Computed values

RuH(PF3)4(a) → Ru(PF3)4(a) + H(a) on the Ru(0001) facet was studied in rev-vdW-DF2 (remark: the barrier may be too low, as DFT didn't follow the whole path), where its Ru-H distance in the transition state (breaking bond) equals 2.74 Å, its magnitude of the transition state's imaginary frequency (rigid slab) equals 581 cm-1, its net Bader charge on the adsorbate in the transition state equals -0.95 e and its zero-point correction to the forward barrier equals 0.03 eV. adsorbed RuHF4 + adsorbed H → adsorbed RuF4 + adsorbed H2 on Al-terminated RuAl(100) was studied in rev-vdW-DF2, where its Ru-H distance in the transition state (breaking bond) equals 2.01 Å, its H-H distance in the transition state (forming bond) equals 0.90 Å, its magnitude of the transition state's imaginary frequency (rigid slab) equals 614 cm-1, its net Bader charge on the adsorbate in the transition state equals -2.90 e and its zero-point correction to the forward barrier equals -0.05 eV.